First-principles data

Task: estimate the HSE06+D3 result for CrSnAs2 in I212121.
Answer: mean atomic volume 24 A^3/atom

Q: What does r2SCAN+rVV10 give for Ir2SnSi2 (iridium tin silicide) in #139?
A: The mean atomic volume is 16 A^3/atom.

Task: estimate the r2SCAN result for MgRe2N4 (magnesium rhenium nitride) in #58.
Answer: mean atomic volume 11 A^3/atom

Q: What does HSEsol give for Li2Pb3Cl8 (lithium lead chloride) in #12?
A: The mean atomic volume is 28 A^3/atom.

Q: What does HSE06 give for MnCoMgGeO6 in #146?
A: The mean atomic volume is 10 A^3/atom.

Q: What does r2SCAN give for BeNdB2ON3 in #159?
A: The mean atomic volume is 9 A^3/atom.

Task: estimate the r2SCANh result for YAl2N3 in Cmc21.
Answer: mean atomic volume 12 A^3/atom

Q: What does r2SCAN+rVV10 give for KSiIO6 in #149?
A: The mean atomic volume is 14 A^3/atom.

Q: What does r2SCAN+rVV10 give for Li2MgBr4 in I4/mmm?
A: The mean atomic volume is 23 A^3/atom.

Q: What does r2SCAN give for Hf2La2O7 pyrochlore?
A: The mean atomic volume is 14 A^3/atom.

Task: estimate the r2SCAN+rVV10 result for In4AsSe3 in I4/mmm.
Answer: mean atomic volume 24 A^3/atom

Task: estimate the r2SCAN+D4 result for ThZr3S8 (thorium zirconium sulfide) in #164.
Answer: mean atomic volume 25 A^3/atom